Calculated properties

Formula, Symmetry, Case, expt., Theory, Remark, Result
Hf₂LaRbO₆, P4/mmm, -, -, GGA-PBE, -, calculated band gap E_g 3.37 eV
Zn₄CdSe₅, I4̄m2, under +2.25% shear between [110] and [001], -, GGA-PBE, -, electron effective mass 0.08 m_e
MgCu2Te2, P-4m2, -, -, DFT-LDA, -, lowest Γ-point phonon frequency excluding acoustic modes (imaginary reported as negative) -25.19 1/cm
InAlN2, P3m1, +1% biaxial strain in the (0001) plane, -, DFT-LDA, without LO-TO splitting, highest-frequency Γ mode without LO–TO splitting 711 1/cm
VNb₃C₂, P3m1, under +1.2% shear between [0001] and [112̄0], -, GGA-PBE, -, lowest Γ-point phonon frequency excluding acoustic modes (imaginary reported as negative) 56.87 1/cm
B2 AgSc, Pm3̄m, -, "a = 3.412 Å (CsCl type, 298 K)", r²SCAN, -, "ρ_calc 6.361 g cm⁻³; average nearest-neighbor distance ⟨d_NN⟩ 2.959 angstrom; length of lattice vector a 3.417 angstrom; ⟨d_NN⟩ (Sc site, 8-fold coordination) 2.959 angstrom"
GaMn₃Li₂O₈, R3̄m, 12 GPa, -, GGA-PBEsol, -, DOS within ~0.4 eV of E_F 0.208 states/eV per atom; spin polarization ratio near the Fermi energy -99.44 %; maximum atom-resolved spin moment 2.473 Bohr magnetons
NaNbN2, R-3m, +2% uniaxial strain along [1-100], -, GLLB-SC, -, calculated band gap E_g 2.23 eV